Calculated properties

Compound & Symmetry & Case & Theory & Remark & Result \\
\hline
Ga-Zn-O in the amorphous phase (Ga:Zn at. ratio 1:5) & - & O atom (neighbours Ga at 1.82 Å (which has 4 O), Zn at 1.94 Å (4 O), Zn at 1.96 Å (4 O)), sample 7, generated by quenching, no defect introduced, smeared by 1 eV, energy axis anchored to the peak position measured for ZnO & LAK with a full core hole on r2SCAN geometries & not checked against measurements; a learned potential made the glass & peak cross-section of the O K-edge absorption (1st of 3 peaks) 0.88 Mb; peak cross-section of the O K-edge absorption (2nd of 3 peaks) 0.99 Mb; peak cross-section of the O K-edge absorption (3rd of 3 peaks) 0.37 Mb \\
OH-terminated amorphous Al$_{2}$O$_{3}$ (7.2 OH nm⁻²) & - & F atom (in F5W; bonded to W; accepting 2 H bonds from O; one of 4 alike) of the adsorbed product of the step O-H* + WF6 → O-WF5* + HF, at a coverage of 0.90/nm² & HSE06 ΔSCF on r2SCAN+rVV10 geometries & its lab check passed, but had no case like this; one small patch, and a learned potential made the glass; the surface is metastable, as it has a lower form; the product may have lower forms & core-level F 1s binding energy (from the vacuum level of the adsorbate-free surface, calibrated to one measured line) 690.98 eV \\
wurtzite GaN & - & $\mathrm{Ru_{Ga}}$, charge state -1, S = 2, approximately Cs symmetry & HSE06 & the ground state is unsure & net spin on all the Ga atoms 0.18 electrons; net spin on all the N atoms 0.76 electrons; net spin on all the Ru atoms 3.05 electrons \\
gaseous BCl2(OtBu) & - & name: (tert-butoxy)dichloroborane & binary-encounter-Bethe (BEB) theory on G0W0 levels//ωB97X-D3(BJ) & this method missed its lab check & peak total electron-impact ionization cross section 21.0 Å² \\
H$_{2}$O* → OH* + H* on Ru(10$\bar{1}$5) with 1.2 2,4-dimethylpentadienyl ligands per nm² preadsorbed & - & 1.69 nm² cell, dmpd: 2,4-dimethylpentadienyl & optB88-vdW//rev-vdW-DF2 & the same calculation in rev-vdW-DF2 missed its lab check on clean surfaces' barriers; any barrier to entering the layer is left out & energy of the transition state relative to the gas-phase reactant -0.19 eV \\
bixbyite In$_{2}$O$_{3}$ & Ia$\bar{3}$ & $\mathrm{Cd_{In}}$, defect charge +1, spin quantum number 1, In lattice site coordinated to 6 O, ⟨d⟩ = 2.19 Å, point symmetry approx. C2 & r2SCAN on HSE06 geometries & a lower, rearranged state exists & net spin on all the Cd atoms 0.10 electrons; net spin on all the In atoms -0.05 electrons; net spin on all the O atoms 1.96 electrons \\
protonolysis reaction MoI$_{4}$(g) + N$_{2}$H$_{4}$(g) → Mo(NH$_{2}$NH)I$_{3}$(g) + HI(g) & - & - & transition-state theory with Eckart tunneling on PW6B95-D3(BJ)//ωB97X-D3(BJ) & the same calculation in ωB97M-V missed its lab check on rates & log10 of the rate constant in cm³ molecule⁻¹ s⁻¹ (100 °C, high-pressure limit) -14.1; log10 of the rate constant in cm³ molecule⁻¹ s⁻¹ (200 °C, high-pressure limit) -14.1; log10 of the rate constant in cm³ molecule⁻¹ s⁻¹ (300 °C, high-pressure limit) -14.0; log10 of the rate constant in cm³ molecule⁻¹ s⁻¹ (400 °C, high-pressure limit) -13.9 \\
bare Cu2O(111) & - & C atom (in C8H21N2Si; bonded to 2 H, N and C; one of 4 alike) of reacted SiH2(NEt2)2 (split into C8H21N2Si (on Cu and O) and H (on Cu)), coverage 0.81 per nm² & PBEsol ΔSCF on r2SCAN+rVV10 geometries & not checked against measurements; another termination may be more stable; the surface is metastable, as it has a lower form; includes a rearrangement of the slab; other products may be lower & core-level C 1s binding-energy shift (relative to C bonded to 2 H, N and C in gaseous SiH2(NEt2)2) 0.43 eV \\
IrO$_{2}$ & P4$_{2}$/mnm & rutile-type lattice, shear plane (001), shear direction [010], with relaxation of all other stresses & r2SCAN & run without spin, though a magnetic state lies lower at the highest stress & distance between the Ir-O neighbours that the load stretches most (at 17.5% shear strain) 2.043 Å; distance between the Ir-O neighbours that the load stretches most (at 21% shear strain) 2.056 Å; distance between the Ir-O neighbours that the load stretches most (at 24.5% shear strain) 2.069 Å; distance between the Ir-O neighbours that the load stretches most (at 28% shear strain) 2.082 Å; distance between the Ir-O neighbours that the load stretches most (at 31.5% shear strain) 2.094 Å; distance between the Ir-O neighbours that the load stretches most (at 35% shear strain) 2.099 Å \\
NSi$_{2}$H$_{6}$⁺ (rearranged structure) + GeCl$_{3}$⁻ ion-pair channel of electron collisions with GeCl$_{3}$(NSi$_{2}$H$_{6}$) in the gas phase & - & - & CCSD(T)//ωB97X-D3(BJ) & not checked against measurements & thermochemical threshold energy at 0 K 5.94 eV \\
CH$_{3}$CH$_{2}$OH* → CH$_{3}$CH$_{2}$O* + H* on EtCp-precovered Ir(111) (1.9 EtCp/nm²) & - & surface cell area 1.61 nm² & RPBE//rev-vdW-DF2 & any barrier to entering the layer is left out & energy of the transition state relative to the gas-phase reactant 1.02 eV \\
Bi adatom on Al(110) & - & - & transition-state theory on RPBE with r2SCAN+rVV10's prefactor & the same calculation in r2SCAN+rVV10 missed its lab check on barriers & rate per path of hopping in the second easiest direction (25 °C) 35 s⁻¹; rate per path of hopping in the second easiest direction (100 °C) 4200 s⁻¹; rate per path of hopping in the second easiest direction (250 °C) 990000 s⁻¹; rate per path of hopping in the second easiest direction (400 °C) 2e+07 s⁻¹ \\